Simulation summary

transition-state theory on optB88-vdW//r²SCAN+rVV10 (no better than guessing on published processes) run on bare Ru(0001) as against amorphous HfO2 with 6.7 × 10¹⁴ OH/cm², initial uptake of (cyclopentadienyl)tris(dimethylamido)hafnium after the inhibitor (dimethylamino)trimethylsilane (100 Pa; a layer with a one-molecule gap in each cell wherever it stays), under 10 Pa of precursor (remark: r2SCAN+rVV10 missed its lab check on sticking probabilities; first steps on ideal surfaces, not a film's selectivity; one patch of a glass that a learned potential made; this approach missed its lab check on selectivity; uptake on HfO2 is rough) finished: log10(R_Ru(0001)/R_HfO2) for uptake at 250 °C = 5.6